DFT results

wurtzite CdSe [P63mc], O on Se's site
functional: DD-RSH-CAM
nearest-neighbor O-Cd distance (charge state 0): 2.25 Å
distance of the O atom from the lattice site, charge 0: 0.01 Å

the reaction PH* → H* + P* on Al/Ir-terminated IrAl(110)
functional: rev-vdW-DF2
remark: not checked against measurements
surface reaction energy ΔE, each adsorbate in its own cell: -0.51 eV

gaseous CoH(OSiH2OSiH2OH)Cp(CO)
functional: ωB97X-D3(BJ)
dipole moment: 6.04 D

S substituting for Ru at the Σ5 (310)[001] symmetric tilt grain boundary in CsCl-type RuAl, substituting for Ru 0.4 Å from the boundary plane, one solute atom per 0.84 nm²
functional: r2SCAN meta-GGA
remark: not checked against measurements
impurity segregation energy with respect to a substitutional lattice site in bulk RuAl (negative if bound): -1.00 eV

Cd + Ba system (two neutral atoms in free space), different orbitals for different spins, lowest state found
functional: scalar-relativistic LDA
remark: unlike r2SCAN's
number of spin-up minus spin-down electrons with the atoms 0.6 Å apart: 2
number of spin-up minus spin-down electrons with the atoms 3 Å apart: 0.00
number of spin-up minus spin-down electrons with the atoms 3.25 Å apart: 0.00

one Na atom on a free-standing trigonal-prismatic (1H) WSe2 monolayer missing two adjacent Se atoms from its upper face, binding site reached from above, in-plane periodic sheet, 79 atoms per cell excluding the adatom
functional: r2SCAN+rVV10
absolute HOMO level on the vacuum scale, atom side: -4.32 eV
LUMO energy referenced to vacuum at the atom-bearing face: -3.82 eV

H-adsorbed Pd(111) (θ = 15.3 H/nm², initially adsorbate-free surface), lateral cell area of 0.79 nm²
functional: r2SCAN+rVV10
remark: from a provisional projection; its electronic state is in doubt; r2SCAN+rVV10's magnetism here may be an artefact
initial mean ICOHP of intact Pd–Pd backbonds, surface Pd later bonded to 3 added H: -0.91 eV
mean ICOHP of remaining palladium–palladium back bonds after the modification at surface Pd attached to 3 added H: -0.72 eV

α-cristobalite SiO2(101) with 4.9 single silanols per nm², reaction O-SiMe3* + ZrCp(NMe2)3 → O-Zr(C5H5)(NMe2)2* + SiMe3(NMe2) (inhibitor's displacement; following O-H* + SiMe3(NMe2) → O-SiMe3* + HNMe2; the grafted Si is bonded to one O of the surface), 1.63 nm² cell
functional: r2SCAN+rVV10
remark: not checked against measurements
pre-reaction adsorption energy, negative when bound: -1.19 eV
reaction energy from separated reactants to separated products: -0.68 eV
energy of reaction from isolated reactants to isolated products, at the best site identified: -0.82 eV
reaction energy ΔE, separated reactants → adsorbed products (before desorption): 0.21 eV